intermetallic Ru₄Ni₃ (space group I4/mmm) by PET-OMat-S (machine-learned potential) (remark: without LO-TO splitting) -> highest zone-center phonon frequency 259 cm⁻¹
Na₂AuGaF₆ (sodium gold gallium fluoride) (space group C2/m), on the lattice of Ag2AuGaF6 by HLE17 (remark: doubtful) -> hole mass (harmonic mean over directions) 6.508 m_e
LaSc3Se6 (space group Imm2) by HSEsol -> calculated smallest direct gap 1.404 eV
ScMnGe (scandium manganese germanide) (space group Pnma) by optPBE-vdW (remark: not the ground state) -> calculated band gap 0.0 eV